[r²SCAN+rVV10] triclinic Tl3RuBr7 [P1], 99Ru Mössbauer resonance: Ru Mössbauer isomer shift with respect to ruthenium metal = -0.49 mm/s, signed quadrupole coupling constant (QCC) of Ru = 1.01 mm/s, electric field gradient (EFG) V_zz at ruthenium nuclei = 13.1 ×10²¹ V/m², EFG asymmetry parameter η at the Ru site = 0.08
[r²SCAN+SOC] Li5TiP3 [C2/c]: hole-band spin splitting = 0.00 meV, spin-splitting coefficient α_VB = 0.00 eV Å, spin-splitting energy ΔE (CB) = 0.00 meV, spin-splitting coefficient α_CB = 0.00 eV Å
[r2SCAN] cubic WSI [F-43m]: volume = 24 Å3/atom
[r2SCAN] orthorhombic Ca2LaZn4Si4 [Immm]: ε_2 at 3 eV excluding the intraband (Drude) term = 19, ε_2 at 5 eV excluding the intraband (Drude) term = 8.1
[r2SCAN] monoclinic Ba2Ru2Ge2C [C2/m], 99Ru Mössbauer resonance: Ru Mössbauer isomer shift with respect to ruthenium metal = -0.15 mm/s, signed quadrupole coupling constant (QCC) of Ru = 0.30 mm/s, electric field gradient (EFG) V_zz at ruthenium nuclei = 3.87 ×10²¹ V/m², EFG asymmetry parameter η at the Ru site = 0.86
[r²SCAN+U] TlFeP3O9 [P1]: conduction-band density-of-states effective mass = 6.9 m₀, CB effective density of states at room temperature = 4.6e+20 per cm³, spacing of the two lowest conduction bands in the spin channel of the CBM = 0.07 eV, hole DOS mass m_dh = 26 m₀, N_v at room temperature = 3.2e+21 per cm³, energy separation to the next valence band of the same spin = 1.64 eV
[r2SCAN] Nb4B3C2 [Cmcm]: occupation n_4d per Nb atom = 4.0, occupation n_2p per B atom = 2.4, occupation n_2p per C atom = 3.2, E_F-referenced center of mass of the occupied C 2p partial DOS = -4.54 eV
[r²SCAN+rVV10] orthorhombic cesium strontium bromide (CsSrBr3) [Pnma]: volume = 40 Å3/atom
[r2SCAN] tetragonal Ca2MgPt3Zn4 [P-4m2]: modulus of elasticity in shear = 26.6 GPa, E = 72.4 GPa, Poisson ratio (ν) = 0.36, ρ = 8.41 g/cm3, B = 86.8 GPa, universal anisotropic index = 0.48
[r2SCAN] Y2Pt5Cu5 [Pmmm]: mean Y Bader volume = 15.3 Å³, mean Pt Bader volume = 20.7 Å³, mean Cu Bader volume = 12.2 Å³
[r2SCAN] M'-fergusonite holmium orthotantalate (remark: 4f levels left out): theoretical a_V (lowest direct gap) = -0.66 eV, B = 158 GPa
[r2SCAN] ScCoB4 [Pbam] (remark: metallic, and in good metals electrons carry most of the heat): κ_e at room temperature (Wiedemann–Franz, PBEsol) = 21 W/(m K), ratio of bulk modulus to shear modulus = 1.27, v_l = 10.1 km s⁻¹, shear sound velocity = 6.24 km s⁻¹, Debye sound velocity v_D = 6.88 km s⁻¹, Debye temp. = 1002 K, glass limit of κ_lat = 3.0 W/(m K)
[HSE06] rhombohedral Sr2BiIn3O8 [R3m]: theoretical min. direct gap = 3.52 eV, theoretical band gap including spin-orbit coupling = 3.24 eV, theoretical lowest direct bandgap including spin-orbit interaction = 3.24 eV
[r²SCAN+rVV10] tetragonal Sn2Sb [I4/mmm], 121Sb Mössbauer resonance: isomer shift at Sb nuclei (InSb standard) = -2.43 mm/s, signed quadrupole coupling constant (QCC) of Sb = 1.66 mm/s, electric field gradient (EFG) V_zz at antimony nuclei = -3.78 ×10²¹ V/m², EFG asymmetry parameter η at the Sb site = 0.00
[r2SCAN] LiInSiF6 [P312]: energy separation between the two highest valence bands = 2.66 eV
[r2SCAN] monoclinic Rb4K2Be2O5 [C2/m]: electric field gradient (EFG) V_zz at potassium nuclei = 1.78 ×10²¹ V/m², EFG asymmetry parameter η at the K site = 0.67, size of the K NMR quadrupolar coupling C_Q = 2.59 MHz, K NQR frequency ν_NQR (highest line) = 1.39 MHz, electric field gradient (EFG) V_zz at beryllium nuclei = 1.20 ×10²¹ V/m², EFG asymmetry parameter η at the Be site = 0.22
[r2SCAN] cubic MoFe4Pt [F-43m]: volume-normalized absorption cross section of a small nanosphere in water (400–700 nm) = 9.7 μm²/μm³, volume-normalized absorption cross section of a small nanosphere in water (700–1350 nm) = 3.6 μm²/μm³
[r²SCAN+rVV10] monoclinic C12H20MnN6O8S2 [C2/m]: opposite-spin valence band edge below the VBM = 1.27 eV, width of the fully spin-polarized energy window above the CBM = 0.01 eV
[r2SCAN] Y5AgGa4 [P4/mmm]: electric field gradient (EFG) V_zz at silver nuclei = 0.53 ×10²¹ V/m², EFG asymmetry parameter η at the Ag site = 0.00
[r²SCAN+SOC] tetragonal FeNi4Cu3 [I4/mmm]: magnetic anisotropy energy density = -0.82 MJ/m³, magnetocrystalline energy = -0.091 meV per magnetic atom, spin magnetization = 0.69 T
[r2SCAN] monoclinic RbNa2ZrF8 [P2/m]: conduction-band effective mass = 39.00 m₀
[r²SCAN+SOC] trigonal RbKZn2AsP [P3m1]: hole-band spin splitting = 0.00 meV, spin-splitting energy ΔE (CB) = 0.00 meV
[r²SCAN+rVV10] monoclinic La4AgTe3 [P2/c]: volume = 33 Å3/atom
[r²SCAN+rVV10] monoclinic AgPd2Te6 [C2/m]: volume-normalized absorption cross section of a small nanosphere in water (400–700 nm) = 22 μm²/μm³, volume-normalized absorption cross section of a small nanosphere in water (700–1350 nm) = 5.7 μm²/μm³